Simulation summary

With r2SCAN, we obtain for Sr4ZnO5 (I4) (remark: doubtful) a mh* (harmonic average over directions) of 1.661 m_e. Calculations on MgZn3O4 (Cm) with r2SCAN yield a mh* (harmonic average over directions) of 0.820 m_e.